1. Sc2Pt3Si2 (Pbam): DFT-PBEsol spin polarization of the current (negative for minority spin) 0.0 %